Calculated properties

When PdBi [P6/mmm, no. 191] is calculated with DFT (PBE), the ΔH_f is -0.18 eV per atom.

We ran DFT (PBE) on Mg₂PtIn₂ [Pn3̄m, no. 224] and found that its density is 6.35 g cm⁻³, its decomposition energy ΔE_d (compound minus competing phases) is 141 meV atom⁻¹, its cohesive energy of the solid is 2.91 eV per atom and its density of states at the Fermi level is 0.61 per eV per atom.

When Ti₃Pt₃ZnSb₂ [Cc, no. 9] is calculated with r2SCAN meta-GGA, the atomic volume is 19.1 Å³/atom.

We ran r2SCANh on MnTi₂Cl₆ [P3̄1m, no. 162] and found that its atomic volume is 24.0 Å³/atom.